Computed values

[r2SCAN] orthorhombic UWO5 (#54): G = 70 GPa, Young's modulus E = 180 GPa
[r2SCAN] La3ZnRhS7 (P63): G = 29 GPa, Young's modulus E = 75 GPa
[r2SCAN] Mn3Co4Al (I4/mmm): G = 126 GPa, Young's modulus E = 313 GPa
[r2SCAN] orthorhombic Mg3Rh4B2 (#65): G = 68 GPa, Young's modulus E = 174 GPa
[r2SCAN+rVV10] arsenopyrite-type FeAsSe: G = 115 GPa, Young's modulus E = 271 GPa
[r2SCAN] A15 Nb3Au: G = 70 GPa, Young's modulus E = 187 GPa
[r2SCAN] L13 Pt3Cu: G = 87 GPa, Young's modulus E = 234 GPa
[r2SCAN+rVV10] monoclinic AsSeS (#12): G = 15 GPa, Young's modulus E = 39 GPa
[r2SCAN+rVV10] Nd4ZnTe3 (Cmmm): G = 31 GPa, Young's modulus E = 78 GPa
[r2SCAN+U+rVV10] triclinic CuC2S2O6F6 (copper(II) trifluoromethanesulfonate) (#2): G = 12 GPa, Young's modulus E = 31 GPa
[r2SCAN] gamma′-Pt3Al: G = 100 GPa, Young's modulus E = 265 GPa
[r2SCAN] ScNi2In2 (P-3m1): G = 54 GPa, Young's modulus E = 140 GPa
[r2SCAN] Zr9TiIn2 (P4/mmm): G = 49 GPa, Young's modulus E = 125 GPa
[r2SCAN] Zr5ZnSn3 (P63/mcm): G = 74 GPa, Young's modulus E = 183 GPa
[r2SCAN+rVV10] triclinic Y2MoO3(SeO3)3 (#2): G = 43 GPa, Young's modulus E = 112 GPa
[r2SCAN] γ-CuTi-type TiAg: G = 48 GPa, Young's modulus E = 127 GPa
[r2SCAN] L10 PdCd: G = 46 GPa, Young's modulus E = 124 GPa
[r2SCAN] ZrPd7 (P4/mmm): G = 59 GPa, Young's modulus E = 160 GPa
[r2SCAN+rVV10] La4ThSbTe4 (I4/m): G = 26 GPa, Young's modulus E = 69 GPa
[PBEsol] half-Heusler FeTiTe: G = 81 GPa, Young's modulus E = 209 GPa
[r2SCAN+U] triclinic Fe9O10 (#2): G = 65 GPa, Young's modulus E = 172 GPa
[r2SCAN] triclinic Na4Bi2O5 (#2): G = 26 GPa, Young's modulus E = 64 GPa
[PBEsol] tetragonal Y4AgHg3 (#139): G = 29 GPa, Young's modulus E = 78 GPa
[r2SCAN] monoclinic BiRe2O6 (#15): G = 95 GPa, Young's modulus E = 239 GPa